Simulation summary

Crystal & Case & Functional & Remark & O 1s BE shift (initial state only) vs. mean O BE of the defect-free film [eV] & Initial-state O 1s core-level binding energy shift relative to the same atom in the defect-free structure [eV] \\
\hline
In-Ga-Zn oxide (amorphous, 10:1:1 metal atomic ratio) & O atom (of a hydroxyl; neighbours In at 2.10 Å (which has 6 O), In at 2.20 Å (6 O), In at 2.27 Å (6 O); H at 1.037 Å; 1.04 Å from the defect) at interstitial H (charge +1; as a hydroxyl; nearest metals In at 2.5 Å, In at 2.6 Å, In at 2.8 Å, In at 2.9 Å and In at 2.9 Å) & r2SCAN & not checked against measurements; a learned potential made the glass; the structure isn't a minimum in HSE06; includes a lasting rearrangement of the glass; without the cell's charged background, about 0.2 eV higher per unit of positive charge; with the core hole its sign may differ & 0.19 & 0.47 \\